Computed values

1. Si dangling bond (backed by two O and one Si) with added H near the interface of SiO2 on Si(110), a-SiO2 side of interface 1, d = 1.4 Å: r2SCAN (remark: one site in one model; shallow levels aren't counted; a lower structure may be missing) defect charge stable across the Si bandgap 0.00 e